DFT results

strained cells' levels (r²SCAN, without spin-orbit coupling) run on ordered ZnTe0.5S0.5 (space group Cm, No. 8) finished: electron DP constant = 6.1 eV
HSE06 hybrid DFT run on LuMoO4 (space group P-1, No. 2), temperature: 300 finished: lattice thermal conductivity along the most conductive direction at room temperature from the Boltzmann transport equation with HSE06 = 8.31 W m⁻¹ K⁻¹, mean lattice contribution to the thermal conductivity at room temperature with all elements monoisotopic (Boltzmann equation, HSE06) = 7.08 W m⁻¹ K⁻¹, relative contribution of four-phonon processes to the scattering of heat-carrying modes at room temperature, from the Boltzmann transport equation with HSE06 = 3.7 %, MFP below which phonons contribute 50% of κ_lat at room temperature (HSE06, BTE) = 39.4 nm, κ_lat (a axis, 300 K, HSE06 BTE) = 7.39 W m⁻¹ K⁻¹, b-axis lattice thermal conductivity at room temperature (HSE06, phonon BTE) = 7.38 W m⁻¹ K⁻¹
r2SCAN meta-GGA run on YBiO4 (space group P2/c), (11-1) surface finished: ionization potential (IP) = 7.08 eV
r²SCAN+rVV10 run on Zr5Sn3Si (space group P63/mcm, No. 193) finished: ΔE_f = -0.81 eV/atom